We ran DFT-PBEsol on BaCaCdO3 (barium calcium cadmium oxide) in Cmcm, #63 (remark: without LO-TO splitting) and found that its ω_max(Γ) is 575 cm-1. We ran DFT-PBEsol on Ba2Cd4P2SbAs in I4mm and found that its lowest zone-centre optic mode frequency (negative when imaginary) is 40.02 cm-1. We ran MN15-L on the Pd-Sn compound Pd5Sn7 in I4mm, #107 (-4.5% uniaxial strain along [100]) and found that its DOS near EF (about ±0.4 eV) is 0.338 states/eV per atom. When F6HgSi in R-3, #148 is calculated with DFT-r2SCAN, the lowest zone-centre optic mode frequency (negative when imaginary) is 112.2 cm-1.